Simulation summary

B3LYP-D4/C-PCM run on intermediate of the YCl2(H2O)-OY(OH)2(H2O) + HCl reaction (Y2O3 cluster model, Y–O cleavage, in water), 3 further explicit waters, etchant at 1 mol/L, its parts already together, a path on which the metal first binds the new group; at this point: with the bond whole and a new group other than water on the metal finished: Y–O(leaving group) distance = 2.280 angstrom